First-principles data

LAK ΔSCF on r²SCAN geometries predicts that an In atom (with a share of the trapped electrons; neighbours O at 2.14, 2.17, 2.19 and 2.32 Å; nearest metal Ga at 2.75 Å; 1.62 Å from the defect) at an O vacancy (charge 0; the missing O was bonded to 2 In and 1 Ga; nearest metals Ga at 1.5 Å, In at 1.6 Å, In at 2.3 Å, In at 3.2 Å and In at 3.5 Å) in amorphous multicomponent oxide with In, Ga and Zn cations in a mole ratio of 10:1:1 (remark: not checked against measurements; a learned potential made the glass) has an In 3d core-level binding energy shift relative to the In average in the defect-free film of 0.10 eV.

HSE06 ΔSCF on r²SCAN geometries gives a random atom in amorphous multicomponent oxide with In, Ga and Zn cations in a mole ratio of 2:1:2 (free of defects) (remark: not checked against measurements; a learned potential made the glass) an In 3d core-level shift (CLS) averaged over 14 sites and referenced to the mean In binding energy in the defect-free film of 0.06 eV, an E_b(In 3d, lowest of 14 sites) − E_b(In 3d, defect-free film mean) of -0.40 eV, an In 3d chemical shift with respect to the average In 3d binding energy in the defect-free film, highest of 14 sites of 0.51 eV, a site-to-site variation (1σ) in the In 3d core-level shift across 14 sites of 0.25 eV, a site-averaged In 3d CLS in 5-fold oxygen coordination (8 sites, site BE minus mean In BE in the defect-free film) of -0.03 eV and a site-averaged In 3d CLS in 6-fold oxygen coordination (4 sites, site BE minus mean In BE in the defect-free film) of 0.08 eV.

HSE06 ΔSCF on r²SCAN geometries predicts that an In atom (with a share of the trapped electrons; neighbours O at 2.17, 2.22, 2.22, 2.25 and 2.64 Å; nearest metal In at 2.83 Å; 5.46 Å from the defect) at interstitial H (charge -1; as a hydroxyl; nearest metals Zn at 2.4 Å, In at 2.6 Å, In at 2.7 Å, Zn at 2.8 Å and In at 2.9 Å) in amorphous In-Zn-O with In:Zn = 2:1 (remark: not checked against measurements; a learned potential made the glass; it may ionize in a larger cell; metals trap two of the electrons, and in HSE06 such forms are almost never as stable as charge +1; includes a lasting rearrangement of the glass; without the cell's charged background, about 0.2 eV higher per unit of positive charge) has an In 3d core-level binding energy shift relative to the In average in the defect-free film of -0.54 eV.